According to DFT-HSE06, a (010)-oriented Ti₃Hf₂Ge₄ surface (P2₁/c) (6.8 Å film) has a theoretical band-gap energy of 0.00 eV.